Computed values

When Mg3Al3N5 [R3m] is calculated with DFT (r2SCAN), the ε_inf is 4.46, the lowest optical phonon frequency at Γ is 114 cm^-1, the highest Γ-point phonon frequency including LO–TO splitting is 882 cm^-1 and the mean polar phonon frequency is 347 cm^-1.
When MgBe5N4 [R3m] is calculated with G0W0 from r²SCAN, the calculated lowest direct G₀W₀ quasiparticle gap including SOC is 5.74 eV and the calculated G0W0+SOC direct–fundamental gap difference is 1.36 eV.